Calculated properties

Crystal; Space group; System; Method; Transverse strain ε_⊥ orthogonal to [010] and the load under an applied tensile strain of 1% [%]; Transverse strain ε_⊥ orthogonal to [010] and the load under an applied tensile strain of 2.5% [%]; Transverse strain ε_⊥ orthogonal to [010] and the load under an applied tensile strain of 5% [%]; Transverse strain ε_⊥ orthogonal to [010] and the load under an applied tensile strain of 7.5% [%]; Transverse strain ε_⊥ orthogonal to [010] and the load under an applied tensile strain of 10% [%]; Transverse strain ε_⊥ orthogonal to [010] and the load under an applied tensile strain of 12.5% [%]
Mo; Im-3m; ordered alloy formed by replacing 1 out of every 16 Mo atoms with Al, neutral Mo15Al cell of symmetry Pm-3m, in tension along [100], other stresses relaxed; DFT-r2SCAN; -0.3; -0.7; -1.3; -2.0; -2.7; -3.5